First-principles data

strontium metatantalate, thin film exposing the (010) face, approximately 8 Å thick, indexed in the unit cell of the ordered structure by PBEsol → electron affinity χ 2.71 eV
(110)-oriented Y3CuO6 surface (P-1), thickness t = 5.8 Å by HISS → electron affinity χ 4.05 eV
SrCuBi (R3m), (11-20) surface, 6.9 Å film by r2SCAN+SOC → electron affinity χ 3.41 eV
(100)-oriented vanadium(IV) oxide surface (P-1), thickness t = 13.8 Å by HSEsol (remark: doubtful: this k-mesh is coarse for a metal) → electron affinity χ 3.79 eV
(11-20)-oriented ordered CdS0.6Te0.4 surface (R3m), thickness t = 8.6 Å by HISS → electron affinity χ 3.79 eV
(010)-oriented Mg2ZnTe3 surface (Cc), thickness t = 20.1 Å by HSEsol → electron affinity χ 3.33 eV
(11-20)-oriented KGeVCl6 surface (P312), thickness t = 13.0 Å by PBEsol → electron affinity χ 5.04 eV
(010)-oriented Sc2In2GaN5 surface (Immm), thickness t = 4.6 Å by r2SCAN+rVV10 → electron affinity χ 3.14 eV
(010)-oriented Cs2CdAsH surface (P21/m), thickness t = 6.7 Å by HSE06 → electron affinity χ 1.31 eV
(010)-oriented CsHg2GaSe4 surface (I222), thickness t = 12.4 Å by LDA → electron affinity χ 3.79 eV
FrLuSe2, (11-20) film, about 8 Å thick (on the ordered crystal's own axes), with Tl for the outermost Fr by HSEsol → electron affinity χ 3.32 eV
EuI2 (Pbca), (001) surface, 8.1 Å film by r2SCAN → electron affinity χ 1.89 eV
Bi2S2Se, 2D slab by HISS → electron affinity χ 5.28 eV
YGaI4 (C2/m), 2D slab, 3 layers thick by LDA → electron affinity χ 4.30 eV
(001)-oriented ScAgTe2 surface (P-421m), thickness t = 9.1 Å by PBEsol → electron affinity χ 4.07 eV
(100)-oriented CdHgSSe surface (Pmn21), thickness t = 4.2 Å by HISS → electron affinity χ 3.63 eV
RbPS3 (Immm), (110) surface, 21.4 Å film by r2SCAN+D3(BJ) → electron affinity χ 3.20 eV
ZnSe (R3m), (11-20) surface, 4.0 Å film by LDA → electron affinity χ 3.27 eV [measured: ZnSe (F-43m): electron affinity 3.9 eV]
(010)-oriented ordered Ba0.5Ca0.5O surface (Pnma), thickness t = 7.3 Å by r2SCAN+rVV10 → electron affinity χ 1.09 eV
(010)-oriented AgBi2S3F surface (P21/m), thickness t = 9.8 Å by PBEsol → electron affinity χ 3.81 eV
(110)-oriented PdCrO4 surface (I41md), thickness t = 4.5 Å by LDA → electron affinity χ 6.43 eV
(010)-oriented Na3BiO4 surface (P2/c), thickness t = 13.4 Å by r2SCAN+D3(BJ) → electron affinity χ 3.53 eV
(11-20)-oriented MgCd3S2Se2 surface (R3m), thickness t = 10.5 Å by HSE03 → electron affinity χ 3.93 eV
(100)-oriented BaMgS2 surface (Pnma), thickness t = 7.1 Å by PBEsol → electron affinity χ 3.61 eV